CoRh4Zn2Sn (P4/mmm) by r²SCAN -> 450 nm reflectance 56 %, 550 nm reflectance 56 %, 633 nm reflectance 56 %, 650 nm reflectance 56 %